Tl$_2$Pb$_3$Br$_8$ (C2/m) by r²SCAN+rVV10 -> electron effective mass m$_e$* along the b direction 0.37 m_e, m$_e$* (13° from [101]) 0.72 m_e, electron mass 22° off the c-axis 0.95 m_e
SrLaMo$_2$O$_8$ (I$\bar{4}$) by r²SCAN+U -> ab-plane effective electron mass 4.3 m_e, electron effective mass along c 11 m_e
C$_9$H$_{13}$ClNO$_2$P (P$\bar{1}$) by r²SCAN+rVV10 -> electron mass 2° off the a-axis 33 m_e
Sc$_2$HfVO$_6$ (R3) by r²SCAN+U -> ab-plane effective electron mass 4.7 m_e, electron effective mass along c 9.7 m_e
Sr(BF$_4$)F (C2/c) by r2SCAN -> m$_e$* (2° from [101]) 0.72 m_e, conduction-band effective mass normal to that direction 0.65 m_e
FeV$_4$O$_{12}$ (P1) by r²SCAN+U -> electron mass 6° off the a-axis 35 m_e
KCuAlF$_6$ (Pnma) by r2SCAN -> electron m* (∥ a) 7.9 m_e, electron effective mass m$_e$* along the b direction 30 m_e, electron effective mass along c 33 m_e
Fr$_2$(O$_2$)F$_6$ (P1) by r2SCAN -> m$_e$* (2° from [01$\bar{1}$]) 4.9 m_e, conduction-band effective mass 3° off the bc-plane normal 11 m_e
KYCuBr5 (C2/c) by r²SCAN+rVV10 -> electron mass 5° off the c-axis 0.59 m_e, electron effective mass m$_e$* along the b direction 1.5 m_e, conduction-band effective mass 5° off the bc-plane normal 1.6 m_e
Zn$_3$(HPO$_4$)(SeO$_3$)$_2$·H$_2$O (P$\bar{1}$) by r2SCAN -> m$_e$* (10° from [1$\bar{1}$0]) 1.7 m_e, electron effective mass at 16° from c* 4.0 m_e, m$_e$* (16° from [110]) 6.3 m_e
Na$_4$BeP$_2$ (R$\bar{3}$m) by r2SCAN -> ab-plane effective electron mass 0.24 m_e, electron effective mass along c 0.34 m_e
Li$_2$Fe$_2$Cl$_7$ (C2/m) by r²SCAN+U+rVV10 -> electron mass 5° off the c-axis 1.1 m_e, conduction-band effective mass 5° off the bc-plane normal 21 m_e